DFT results

According to GGA-PBE, CsCl-type nickel monoaluminide(110) (d_slab = 12.2 Å) (remark: doubtful: it includes the strain energy of another functional's geometry) has a specific surface energy of 1.52 J m⁻². According to GGA-PBEsol, FeCoNi2 intermetallic in Pmmm has a N(E) within ~0.2 eV of EF of 1.823 states/eV per atom, a ⟨vF⟩ of 1.738 10⁵ m/s, a spin polarization ratio near the Fermi energy of 9.82 % and a largest local magnetic moment (spin contribution) of 2.430 Bohr magnetons. According to GGA-PBEsol, a sheet of Sn3PbO4 (tin lead oxide) (remark: doubtful) has an electron affinity of 2.72 eV. At the vdW-DF level, the (100) surface of HfZrSi2 in P21/m (10.6 Å film) shows a computed E_gap of 0.00 eV. According to GGA-PBE, the (100) face of CaAg2P2 (calcium silver phosphide) in I4/mmm (d_slab = 8.4 Å) (remark: doubtful) has a N(E) within ~0.2 eV of EF of 0.269 states/eV per atom. At the HSE06@PBE level, the (11-20) face of RbLiO (rubidium lithium oxide) in P6_3/mmc (d_slab = 6.8 Å) shows a computed direct gap Eg,dir of 2.254 eV. At the GGA-PBEsol level, the (11-20) face of NbAlN2 (niobium aluminum nitride) in P-3m1 (d_slab = 7.2 Å) shows a work function Φ of 3.57 eV. At the GGA-PBEsol level, substitutional Mn in bcc wolfram (1 out of 32) shows a N(E) within ~0.4 eV of EF of 0.516 states/eV per atom, a spin polarization ratio near the Fermi energy of 10.12 %, a total magnetization of the cell of 1.978 Bohr magnetons and a largest local magnetic moment (spin contribution) of 1.896 Bohr magnetons. According to r²SCAN, Te incorporated on the Se sublattice in palladium diselenide in Pa-3 (1 out of 16) has an a of 6.268 Å, a ⟨dNN⟩ (dopant site, 4-fold coordination) of 2.643 Å and a lattice volume change on a per-atom basis of 1.522 %. According to PET-OMAD-S (machine-learned potential), Pt4SiGe in Cmmm has an incompressibility of 204 GPa. According to r²SCAN, Ca3AsPO8 in R3m has an electron band mass of 0.53 m_e. At the r²SCAN level, silicon(IV) oxide(100) in Pna2_1 (d_slab = 5.1 Å) shows an electron affinity of 2.44 eV. Measurements on SiO2 (amorphous) find an electron affinity of 0.9 eV (298 K). According to GGA-PBE, InGaNSb(11-20) in P3m1 (d_slab = 7.7 Å) has an electron affinity of 4.19 eV. According to GGA-PBE, the (100) face of SnBi intermetallic in I-4m2 (d_slab = 9.3 Å) has a work function Φ of 4.15 eV. According to vdW-DF-cx, a (11-20) film of aluminium nitride (around 8 angstroms thick, outermost aluminum swapped out for gallium) has an ionization potential of 5.94 eV. At the HSE06@PBE level, SbAsNb2O8 in Pm shows a computed E_gap of 3.78 eV. At the PET-OMat-S (machine-learned potential) level, a neutral P vacancy defect (site 1 of 2) in In4P2AsSb in R3m (32-atom simulation cell, with respect to the elemental phases) shows a defect formation energy of 1.74 eV. At the GGA-PBE level, the (110) face of Fe3CoB2 (iron cobalt boride) in Fmm2 (d_slab = 7.2 Å) shows a N(E) within ~0.2 eV of EF of 0.769 states/eV per atom, a spin polarization ratio near the Fermi energy of -37.75 % and a largest local magnetic moment (spin contribution) of 2.568 Bohr magnetons. At the GGA-PBEsol level, the (311) surface of V in Im-3m (5.0 Å film) shows a computed E_gap of 0.00 eV. When bulk V (Im-3m) is measured, the band gap is 0 eV (a metal, no gap). At the GGA-PBEsol level, a (110) film of FeCo intermetallic (around 8 angstroms thick, outermost cobalt swapped out for aluminum) shows a N(E) within ~0.2 eV of EF of 0.949 states/eV per atom, a spin polarization ratio near the Fermi energy of -57.08 % and a largest local magnetic moment (spin contribution) of 2.551 Bohr magnetons. At the r2SCAN+D3(BJ) level, a neutral H interstitial in NiTeSe in P3m1 (27-atom simulation cell, with respect to the elemental phases) shows a defect formation energy of 0.78 eV. At the r²SCAN level, the (110) face of CoPtNi intermetallic in I4mm (d_slab = 7.4 Å) shows a net magnetization of 1.03 μ_B/atom. According to r2SCAN+D3(BJ), CaBi2 intermetallic in Cmcm has a N(E) within ~0.2 eV of EF of 0.340 states/eV per atom. At the GGA-PBEsol level, chromium gallium carbide MAX phase(10-10) in P6_3/mmc (d_slab = 7.4 Å) shows a N(E) within ~0.2 eV of EF of 0.868 states/eV per atom, a spin polarization ratio near the Fermi energy of 2.85 % and a largest local magnetic moment (spin contribution) of 1.858 Bohr magnetons. According to PET-OMat-S (machine-learned potential), the (100) face of NaAu2CdGe2 (sodium gold cadmium germanide) in Imm2 (d_slab = 6.4 Å) has a specific surface energy of 0.52 J m⁻². According to PBE+D3(BJ), a neutral Sn vacancy defect in rock-salt tin monoarsenide (32-atom supercell, As-rich conditions) has a defect formation energy of 1.66 eV. At the LDA level, Zr6VTe2 (zirconium vanadium telluride) in P-62m shows a N(E) within ~0.4 eV of EF of 0.839 states/eV per atom. According to GGA-PBE, a neutral N interstitial in LiBC5 in Amm2 (28-atom simulation cell, with respect to the elemental phases) has a defect formation energy of 3.29 eV. According to GGA-PBEsol, Ta incorporated on the W sublattice (site 1 of 2) in W3MoO12 (tungsten molybdenum oxide) in Pmm2 (1 out of 6) has a computed largest gap near EF of 0.396 eV and a computed HOMO-LUMO energy gap ΔEHL of 0.000 eV. At the GGA-PBEsol level, a (100) film of BaHCl (about 9 Å thick, with Ca for the outermost Ba) shows a computed direct gap Eg,dir of 3.870 eV. At the PET-OMAD-S (machine-learned potential) level, a neutral Te vacancy defect in Sn2S2SeTe in P3m1 (24-atom simulation cell, with respect to the elemental phases) (remark: doubtful: it includes the strain energy of another functional's geometry) shows a defect formation energy of 0.42 eV. According to HSE06@PBE, W2Mo2Se7Te in Cm has a computed largest gap near EF of 1.298 eV and a computed HOMO-LUMO energy gap ΔEHL of 1.298 eV.